Computed values

formula  symmetry  system  method  remark  result
isolated slab with 8 metal-atom layers built from bulk P42/nmc HfO2 in the (100) orientation  -  indexed on a 3.6 × 3.6 × 5.2 Å cell, at -3% biaxial strain, bare  r2SCAN+rVV10  not checked against measurements; the film left that phase as it relaxed, and what it became depends on the search  ⟨M–O⟩ bond length of 2-coordinated surface O atoms 2.04 Å; avg. Bader charge of surface O (CN = 2) -1.27 e; ⟨M–O⟩ bond length of 3-coordinated surface O atoms 2.13 Å; avg. Bader charge of surface O (CN = 3) -1.31 e
ordered Hf0.5Zr0.5O2  Pc  nitrogen substituting for oxygen next to an oxygen-site vacancy, polar orthorhombic phase, Hf and Zr in alternate (001) planes, charge +1, on the O site with 2 Hf at 2.04 to 2.13 Å and 1 Zr at 2.17 Å and the O site with 2 Hf at 2.13 to 2.25 Å and 2 Zr at 2.13 to 2.26 Å  DFT-r2SCAN  such values missed their lab check  initial-state O 1s core-level shift ΔEB with respect to the perfect crystal for the atom at 3.3 Å from the defect centre 0.17 eV; initial-state O 1s core-level shift ΔEB with respect to the perfect crystal for the atom at 3.6 Å from the defect centre 0.32 eV; initial-state O 1s core-level shift ΔEB with respect to the perfect crystal for the atom at 3.7 Å from the defect centre 0.15 eV; initial-state O 1s core-level shift ΔEB with respect to the perfect crystal for the atom at 3.9 Å from the defect centre 0.29 eV; initial-state O 1s core-level shift ΔEB with respect to the perfect crystal for the atom at 5.3 Å from the defect centre 0.53 eV
gas-phase dissociative electron attachment e⁻ + MoCp2Br → MoCp2⁻ + Br  -  -  PBE0-D3(BJ)//ωB97X-D3(BJ)  not checked against measurements  0 K thermochemical limit for the reaction 2.45 eV
HfO2 on (001) Si with a nitrided SiO2 IL  -  Si atom (bonded to 4 O at 1.60 to 1.62 Å; 1.6 Å into the amorphous SiO2 from the Si/SiO2 interface at the channel's lower face) in a stack  HSE06 ΔSCF  atoms' shifts narrowly missed their lab check; one small model of the interface; the frozen core made Si's shifts 12% too large in test molecules; includes this model's interface dipole  Si 2p BE shift (reference: mean Si⁰ peak position inside the Si layer) 3.67 eV